First-principles data

- Pt2CuAl (P4/mmm), point defect Rh_Pt, 1 out of 16: r2SCAN+SOC DOS within ~0.4 eV of E_F 0.248 states/eV per atom
- La2ZnPtO6 (P21/c), (010) surface, 11.4 Å film: r2SCAN EA 4.56 eV
- iron dinitride (Pnnm): r2SCAN+SOC DOS within ~0.2 eV of E_F 0.552 states/eV per atom
- HfTaS2Se2 (Cm), sheet, 2 layers: HISS computed energy band gap 0.00 eV
- Fr2TaOCl5 (I4mm): r2SCAN (remark: doubtful) direction-averaged hole mass m_h (harmonic mean) 2.183 m0
- Cs3NaTe4 (Immm): PET-MAD-S 1.6 (machine-learned potential) wavenumber of the lowest-lying optical phonon at the Brillouin zone centre (negative if imaginary) 23.68 cm-1
- MnSn4Te5 (I4), (110) surface, 6.9 Å thick: HSE06 (remark: not the ground state) EA 3.34 eV
- LaPt3B (Pm), point defect v_Pt (q = 0) (12-fold site), 30-atom supercell, referenced to the pure elements: HSE06 (remark: doubtful: it includes the strain energy of another functional's geometry) formation energy E_f 2.62 eV
- Sc2SbSe (Pnma): SevenNet-0 (machine-learned potential) cell volume per atom 24.0 A^3/atom
- Cd3Zn5Te8 (Pmm2), point defect Cd_Zn (q = 0) (site 1 of 4), calculated in a cell of 32 atoms: r2SCAN mean outward relaxation of the nearest neighbours around the defect 0.136 Å, displacement d_max of the most displaced host atom 0.147 Å
- tetragonal perovskite strontium hafnate, point defect C_O (6-fold site), 1 out of 18: r2SCAN substitutional energy 8.97 eV
- Ge2Si9C (Cm): HSE06 computed width of the largest electronic gap close to E_F 0.944 eV, computed E_LUMO − E_HOMO 0.944 eV
- MgTiIrRh (F-43m), point defect v_Ir (q = 0), calculated in a cell of 32 atoms: r2SCAN DOS within ~0.4 eV of E_F 0.322 states/eV per atom
- MgMnF4 (P2_1/c), point defect Cl_F (next to 1 Mg and 2 Mn), 1 out of 24: r2SCAN+rVV10 net spin magnetisation per cell 0.000 μ_B, maximum local spin moment 4.444 μ_B
- Ta2PTe7I2 (P1), large pair separation: LDA (remark: doubtful: it includes the strain energy of another functional's geometry) pairwise interaction energy ΔE_int (positive = repulsive) -0.312 eV
- ZrPt2S2Te4 (P3m1), point defect Se_S (site 2 of 2), 1 out of 8: rev-vdW-DF2 DOS within ~0.4 eV of E_F 0.432 states/eV per atom